Simulation summary

Q: What does DFT-r2SCAN give for double perovskite Ca2AlNbO6(1 1 -1) surface?
A: The E_surf is 1.41 J/m².